First-principles data

formula  symmetry  case  theory  remark  result
aluminum-doped wurtzite Zn$_{0.67}$Mg$_{0.33}$O (8.33% of the cation sites) with 4.17% compensating cation vacancies  -  unstressed, disorder represented by a single Zn$_{26}$Mg$_{16}$Al$_4$O$_{48}$ quasirandom cell  hybrid DFT (HSE06)  not checked against measurements  square of the thickness-mode electromechanical coupling factor k$_t$ 16.1 %
amorphous Ga-Zn oxide (Ga:Zn = 2:1)  -  Ga atom (bonded to 5 O at 1.87 to 2.25 Å), defect-free, quenched sample 2  LAK on r2SCAN geometries  such values missed their lab check; a learned potential made the glass  C_Q (e²qQ/h) of ⁷¹Ga 10.9 MHz
surface reaction C$_2$H$_2$(ads) + O(ads) → CHC(ads) + OH(ads) on Ir(111)  -  -  r2SCAN+rVV10//rev-vdW-DF2  the same calculation in rev-vdW-DF2 missed its lab check  transition-state energy relative to the separately adsorbed reactants 1.82 eV
self-trapped holes (a peroxide at charge +2) in amorphous In-Ga-Zn oxide (In:Ga:Zn = 1:1:2)  -  on atoms within a few Å of an O site at the top of the valence band, originally bonded to Ga at 1.82 Å, Zn at 1.90 Å, Zn at 2.03 Å, Zn at 2.22 Å  DFT (r2SCAN)  a learned potential made the glass; not checked against measurements, and a related check on crystals missed; one site in one model; the holes would rather be in the valence band  (+2/0) defect level below the bottom of the conduction band 1.59 eV; (+2/0) defect level above the top of the valence band -0.26 eV
Pbca-phase ZrO$_2$:Al (Al on 6.25% of cation sites) with compensating vacancies on 1.56% and further uncompensated vacancies on 3.12% of O sites  -  unstressed, disorder represented by a single Zr$_{30}$Al$_2$O$_{61}$ quasirandom cell  r2SCAN+rVV10  -  average volume per cation 33.10 Å^3
lutetium monosilicide  Cmcm  native Lu interstitial (Lu$_{i}$)  DFT (r2SCAN)  not checked against measurements; its lowest form is Lu on Si's site plus Si interstitial  ΔV$_m$ (b axis) 11.1 Å^3; attempt frequency for hops along the b axis (Vineyard theory) 13 THz; absolute value of the imaginary vibrational frequency of the transition state for the hop along b 0.6 THz
gaseous ZnMe(OAc)⁻  -  doublet, anion of: (acetato)(methyl)zinc  ωB97X-D3(BJ)  the ion is at best metastable  E$_{ZPE}$ 2.301 eV
gaseous OF2⁺  -  doublet, cation of: oxygen difluoride  ωB97X-D3(BJ)  -  harmonic vibrational frequency of mode 1 of 3 (ascending order) 602 cm-1; harmonic vibrational frequency of mode 2 of 3 (ascending order) 1076 cm-1; harmonic vibrational frequency of mode 3 of 3 (ascending order) 1190 cm-1
loss of Cl⁺ from gas-phase GaCl(NH$_3$)⁺ leaving neutral Ga(NH$_3$)  -  -  ωB97M-V//ωB97X-D3(BJ)  not checked against measurements  ΔE$_{diss}$(0 K) 9.65 eV
bare (0001)-oriented Co  -  band of the wag of CH2 bonded to C and S (mixed with the rock of CH3 bonded to C; one mode per cell) at the reacting site after the step EtSH → SEt* + H* (EtSH dissociates at a bond to H), cell area 0.8 nm²  DFT-PBEsol  such values missed their lab check in r2SCAN+rVV10; the product may have lower forms  harmonic vibrational wavenumber ν̃ 1182 cm-1
SiO$_2$ (amorphous, Si:OH = 6:1, model formula Si$_{36}$O$_{75}$H$_6$)  -  one triplet O2 molecule, most stable site in a single supercell, center 3.2 Å from the nearest unperturbed host atom, shortest guest–host distance d(O–O) = 3.13 Å  rev-vdW-DF2 on r2SCAN+rVV10 geometries  not checked against measurements; the glass is a bond-switching model; the search can miss sites where the gas takes an electron or reacts  solution energy (relative to the free gas, negative if bound) -0.29 eV
α-gallium nitride  -  Ga-site Ni (NiGa), charge 0, spin 3/2, about C3v symmetry, nucleus: N with 1 Ni at 1.95 Å and 3 Ga at 1.95 Å, 1.95 Å from the atom with the most spin, mean of 4 alike  hybrid DFT (HSE06)  -  ¹⁴N isotropic hyperfine coupling constant 10.4 MHz; dipolar hyperfine coupling T of ¹⁴N (A∥ = A$_{iso}$ + 2T) 2.65 MHz; ¹⁴N NQCC 0.14 MHz; η$_{EFG}$ 0.09; spin-up minus spin-down electron count in the atom's Voronoi cell 0.212 electrons; s-orbital spin population in the atom's PAW sphere 0.013 electrons
vacant O site in amorphous In–Ga–Zn oxide (In:Ga:Zn = 5:1:6)  -  N = 162 atoms, sample 3  HSE06 + transition-state theory with r2SCAN prefactors  a learned potential made the glass; not checked against measurements; the highest saddle's energy is only estimated; corrected for the glass's own relaxation  log₁₀(D / cm² s⁻¹) in charge state +2 at 100 °C -22.3; log₁₀(D / cm² s⁻¹) in charge state +2 at 200 °C -18.2; log₁₀(D / cm² s⁻¹) in charge state +2 at 300 °C -15.5; log₁₀(D / cm² s⁻¹) in charge state +2 at 400 °C -13.6
CHNH adsorbed on Ni-terminated δ-Ni$_2$Si(100) (axes b < a < c)  -  -  rev-vdW-DF2  -  d(C_ads–Ni_surf), shortest 1.88 Å; d(N_ads–Ni_surf), shortest 1.92 Å; length of the C–H bond in the adsorbed state 1.11 Å; length of the C–N bond in the adsorbed state 1.30 Å; length of the N–H bond in the adsorbed state 1.03 Å
gas-phase reaction InH3(NCMe) → InH3 + MeCN  -  NCMe: acetonitrile  a collision-limit estimate on ωB97M(2)//PBE0-D3(BJ)  not checked against measurements  upper-bound log10 k(p→∞) at 200 °C, with k in s⁻¹ 9.9; upper-bound log10 k(p→∞) at 300 °C, with k in s⁻¹ 11.0; upper-bound log10 k(p→∞) at 400 °C, with k in s⁻¹ 11.7
CH$_2$CH(ads) on the mixed Mo–Si termination of tetragonal MoSi$_2$(110)  -  -  rev-vdW-DF2  this method missed its lab check  formation energy referenced to gas-phase CH$_4$ and H$_2$ 1.55 eV
1,2,4-triazole adsorbed on Si(100)-(2×1), with one Cl on each dimer atom  -  undissociated, 0.85 molecules/nm²  r2SCAN+rVV10  -  minimum nonbonded N(ads)···Cl(surf) distance 3.20 Å; largest change in d(N–H) from the free to the adsorbed molecule 0.002 Å; largest change in N-N bond length on adsorption -0.001 Å; largest change in d(C–N) from the free to the adsorbed molecule -0.001 Å
the gas-phase dissociative ionization e⁻ + CMe4 → CH2tBu⁺ (rearranged) + H + 2 e⁻  -  parent molecule: neopentane  ωB97M-V//ωB97X-D3(BJ)  -  thermochemical threshold at 0 K 10.71 eV
SiGe (space group F-43m) doped with 3.7×10²⁰ cm⁻³ Bi occupying 1.56% of the Si sublattice  -  chemically ordered alloy, periodic neutral impurities, r2SCAN lattice of the undoped host, spin-orbit coupling neglected  TASK on r2SCAN geometries  not checked against measurements; the mass is rough, as the band is strongly mixed  v$_{doped}$/v$_{undoped}$ (band velocity at the Fermi surface, supercell folding corrected) 0.93
180° domain wall on the (31$\bar{4}$0) plane in wurtzite MgSe  -  IDB* wall with one kink per 3.5 unit cells, moving by kink propagation  r2SCAN+rVV10  -  mean bond distance around Mg atoms in the domain interior 2.567 Å; l$_{av}$(Mg), domain wall 2.565 Å; average Mg bond length in the activated state for wall propagation 2.562 Å
O-deficient, Ga-doped monoclinic Hf$_{0.5}$Zr$_{0.5}$O$_2$ (P21/c), 12.5% of cation sites holding Ga and 3.12% of O sites empty for charge neutrality  -  unstressed, disorder represented by a single Hf$_{14}$Zr$_{14}$Ga$_4$O$_{62}$ quasirandom cell  DFT (LDA)  not checked against measurements  minimum pseudocubic lattice parameter 5.053 Å; intermediate pseudo-cubic cell parameter 5.111 Å; longest pseudocubic lattice parameter 5.235 Å
gaseous H2O  -  name: water  ωB97X-D3(BJ)  -  harmonic vibrational frequency of mode 1 of 3 (ascending order) 1625 cm-1; harmonic vibrational frequency of mode 2 of 3 (ascending order) 3846 cm-1; harmonic vibrational frequency of mode 3 of 3 (ascending order) 3951 cm-1
one H atom on free-standing graphene with a single C vacancy  -  where it lands  rev-vdW-DF2 on r2SCAN+rVV10 geometries  -  net spin magnetisation 0.83 μB
trivalent Si center back-bonded to two N atoms and one O atom near the Si(001)/Si$_4$O$_5$N$_2$ interface  -  1.9 Å into the amorphous Si4O5N2 from interface 1, total charge 0, reaction: Si-H + HF → Si-F + H2  r2SCAN + transition-state theory with a kT/h prefactor  one path at one site in one model; not checked against measurements  order of magnitude, log10(k/s⁻¹), of the forward rate with zero-point vibrational energy correction at 125 °C -6.1; order of magnitude, log10(k/s⁻¹), of the forward rate with zero-point vibrational energy correction at 400 °C 1.9; log10 k_−1 (k_−1 in s⁻¹, reverse step, ZPE-corrected) at 125 °C -22.3; log10 k_−1 (k_−1 in s⁻¹, reverse step, ZPE-corrected) at 400 °C -7.7